First-principles data

1. C<sub>7</sub>H<sub>5</sub>Bi (Pc): optB88-vdW (remark: doubtful: it includes the strain energy of another functional's geometry) E<sub>form</sub> 0.34 eV/atom
2. Al<sub>7</sub>Sb<sub>5</sub>As<sub>2</sub> (R3m), -2% biaxial strain parallel to (0001): PBEsol computed band gap 0.56 eV
3. C<sub>2</sub>N<sub>4</sub>O<sub>4</sub>Te<sub>3</sub> (C2/c): HSE06+D3 mean atomic volume 18.9 Å^3/atom
4. AlBi₂S₄I (C2/m), (001) plane strained biaxially by -2%: HSE06 lowest photon energy hν with α ≥ 10 μm⁻¹ 3.021 eV, reflectance R at λ = 589 nm 28.22 %, refractive index at a wavelength of 589 nm 3.266, extinction coefficient at 589 nm 0.056, refractive index at a wavelength of 193 nm 1.352, extinction coefficient at 193 nm 1.785
5. Tl<sub>6</sub>Co<sub>5</sub>Mn (Cmmm): PBEsol net magnetic moment μ 0.63 μ_B/atom
6. Zr3Pt2NiSi3 (P3m1): PET-OMat-S (machine-learned potential) isotropic shear modulus μ (Hill approximation) 71.73 GPa, Hill-averaged Young's modulus 186.5 GPa, elastic stiffness constant C<sub>11</sub> 252.5 GPa, elastic stiffness constant C<sub>12</sub> 110.2 GPa, elastic stiffness constant C<sub>13</sub> 105.9 GPa, elastic stiffness constant C<sub>33</sub> 251.3 GPa
7. CdHgMg<sub>2</sub>Se<sub>4</sub> (P31m): PET-OMat-S+D3(BJ) (machine-learned potential) bulk elastic modulus 49 GPa
8. CsScH₂P₂O₈ (#14), [100] axis strained by +4.5%, remaining dimensions unchanged: MACE-MPA-0 (machine-learned potential) strain energy E<sub>s</sub> 7.768 meV/atom, uniaxial stress σ (positive in tension) 4.046 GPa
9. Ni<sub>5</sub>CoFe<sub>4</sub>Mn<sub>2</sub> (Pmm2), uniaxial ε_[010] = +1%, ε<sub>⊥</sub> = 0: PBEsol nearest-neighbor distance averaged over all atoms 2.429 Å, distance from cobalt to the closest atom in its first coordination shell 2.396 Å, longest Co–X distance (X = first-shell neighbor) 2.490 Å
10. AuPt<sub>9</sub>Mg<sub>2</sub> (P4/mmm): PET-OMat-S (machine-learned potential) E<sub>form</sub> -0.38 eV/atom
11. ordered MoSe<sub>1.5</sub>Te<sub>0.5</sub> (P-1), ordered, space group P-1, 46% unlike pairs: optB88-vdW (remark: doubtful: it includes the strain energy of another functional's geometry) energy relative to the Pm ordering 29.47 meV/atom
12. Hg<sub>3</sub>S<sub>2</sub>Te (Cc), chemically ordered, P1: AM05 (remark: doubtful: it includes the strain energy of another functional's geometry) energy relative to the Imm2 ordering -0.904 meV/atom
13. FeCdC<sub>2</sub>O<sub>6</sub> (R-3), NSP calculation: r2SCAN cell parameter a 4.710 Å, c-axis lattice parameter 15.30 Å, crystal density 4.886 g cm⁻³, nearest-neighbor distance averaged over all atoms 1.460 Å
14. ZnNi<sub>6</sub>Fe (P4/mmm): MACE-MPA-0 (machine-learned potential) mean atomic volume 11.3 Å^3/atom
15. Ga<sub>6</sub>InP<sub>3</sub>As<sub>4</sub> (R3m): HSE06 computed band gap 1.53 eV
16. Pt<sub>3</sub>CoY<sub>2</sub>Si<sub>4</sub> (P-4m2): LDA+SOC net magnetic moment μ 0.07 μ_B/atom